DFT results

Calculations on Y2CoIr intermetallic in Fm-3m with DFT (r2SCAN) yield a ΔH_f of -0.54 eV/atom. Calculations on KMnSbSe3 in P21/m with r²SCAN+rVV10 yield a ΔH_f of -0.84 eV/atom. Calculations on KNaPuF6 in P-31c with DFT (r2SCAN) yield a ΔH_f of -3.49 eV/atom. Calculations on Sc2NbCo5Si2 (scandium niobium cobalt silicide) in P4/mbm with DFT (r2SCAN) yield a ΔH_f of -0.44 eV/atom. With DFT (r2SCAN), we obtain for Ca2RhPt3As4 in P-4m2 a ΔH_f of -0.79 eV/atom. With r²SCAN+U, we obtain for Li2FeTiO4 in Cc a ΔH_f of -2.47 eV/atom. With DFT (r2SCAN), we obtain for KEuPO4 in Pnma a ΔH_f of -2.86 eV/atom. With r²SCAN+U, we obtain for BaSr7CoFe7O24 in R3m a ΔH_f of -2.18 eV/atom. With r²SCAN+rVV10, we obtain for KTcH2F8 in P-1 a ΔH_f of -2.28 eV/atom. With DFT (r2SCAN), we obtain for Na2Cd(SO4)2 in C2/c a ΔH_f of -1.78 eV/atom. Calculations on Rb2UHfS6 (rubidium uranium hafnium sulfide) in R-3m with r²SCAN+rVV10 yield a ΔH_f of -1.58 eV/atom. Calculations on NiCrSe4 (nickel chromium selenide) in C2/m with r²SCAN+rVV10 yield a ΔH_f of -0.47 eV/atom. Calculations on Ti4Au2Zn5 intermetallic in P2/m with DFT (r2SCAN) yield a ΔH_f of -0.26 eV/atom. With r²SCAN+U, we obtain for CaCoOsO6 (calcium cobalt osmium oxide) in P312 a ΔH_f of -1.69 eV/atom. Calculations on MgNi2Ga5 intermetallic in Immm with DFT (r2SCAN) yield a ΔH_f of -0.21 eV/atom. Calculations on CaMgIn intermetallic in I4/mmm with DFT (r2SCAN) yield a ΔH_f of -0.37 eV/atom. Calculations on Ba2In2O5 in Pmm2 with DFT (r2SCAN) yield a ΔH_f of -2.25 eV/atom. Calculations on LaNi2Rh3 intermetallic in P6/mmm with DFT (r2SCAN) yield a ΔH_f of -0.36 eV/atom. With DFT (r2SCAN), we obtain for YAlSi2 (yttrium aluminum silicide) in P-3m1 a ΔH_f of -0.49 eV/atom. With DFT (r2SCAN), we obtain for Rh3Sb2Te2 in P21/c a ΔH_f of -0.42 eV/atom. Calculations on K3La2SmTe6 (potassium lanthanum samarium telluride) in C2/m with r²SCAN+rVV10 yield a ΔH_f of -1.72 eV/atom. With DFT (r2SCAN), we obtain for LaAu3In7 intermetallic in R-3c a ΔH_f of -0.44 eV/atom. With DFT (r2SCAN), we obtain for Cs2Pb(TeO3)2 in R-3m a ΔH_f of -1.42 eV/atom. With r²SCAN+rVV10, we obtain for CsYVS4 (cesium yttrium vanadium sulfide) in P21/m a ΔH_f of -1.66 eV/atom. Calculations on Fe4Pt in I4/m with DFT (r2SCAN) yield a ΔH_f of -0.17 eV/atom. With DFT (r2SCAN), we obtain for Ba2CaBiO5 in Cmc21 a ΔH_f of -2.34 eV/atom. With DFT (r2SCAN), we obtain for Ti4Rh3Pd intermetallic in Pmma a ΔH_f of -0.71 eV/atom. With r²SCAN+U, we obtain for CoPO4 in Pca21 a ΔH_f of -1.88 eV/atom. With DFT (r2SCAN), we obtain for Fe2CuGe2 (iron copper germanide) in Pmma a ΔH_f of 0.01 eV/atom. With DFT (r2SCAN), we obtain for Sc2Zr2BiAs (scandium zirconium bismuth arsenide) in I4mm a ΔH_f of -0.79 eV/atom. With r²SCAN+U, we obtain for Ra2UZrO6 (radium uranium zirconium oxide) in Fm-3m a ΔH_f of -3.49 eV/atom. Calculations on CaLa3P4 (calcium lanthanum phosphide) in Pm-3m with r²SCAN+rVV10 yield a ΔH_f of -1.58 eV/atom.